Simulation summary

1. film of I4/mcm CsN3(100) on P63mc ZnS(10-10) [4H polytype]: r2SCAN+rVV10 W_sep 0.619 J/m^2, shortest interatomic distance across the interface 2.02 Å, interfacial dipole -2.04 eV
2. film of P4/nmm LaOF(001) on Im-3 IrP3(100): r2SCAN+rVV10 W_sep 0.560 J/m^2, shortest interatomic distance across the interface 1.73 Å, interfacial dipole 0.327 eV
3. film of Pm-3m CsCl(110) on I-42d CuGaSe2(110): r2SCAN+rVV10 W_sep 0.307 J/m^2, shortest interatomic distance across the interface 2.45 Å, interfacial dipole -3.04 eV
4. film of Im-3m Li(100) on Pm-3m AuZn(110), lattice match 2: r2SCAN+rVV10 W_sep 1.95 J/m^2, shortest interatomic distance across the interface 2.53 Å, junction contact potential -1.83 eV
5. In(101) on W2C(111) (ζ-Fe2N structure): r2SCAN+rVV10 W_sep 2.36 J/m^2, work of adhesion (limited to the metal's work of cohesion) 1.03 J/m^2, Young's contact angle 0 deg, interface spacing 1.64 Å
6. film of F-43m SiC(110) on Fm-3m PbSe(110): r2SCAN+rVV10 W_sep 1.62 J/m^2, shortest interatomic distance across the interface 2.33 Å, interfacial dipole 0.824 eV
7. film of R-3m Sr3V2O8(0001) on F-43m AlAs(110): r2SCAN+rVV10 W_sep 0.724 J/m^2, shortest interatomic distance across the interface 1.80 Å, interfacial dipole -2.94 eV
8. film of P-6m2 TaN(10-10) on Fm-3m ZrO2(110), lattice match 2: r2SCAN+rVV10 (remark: this method failed a lab check: work of separation) W_sep 1.29 J/m^2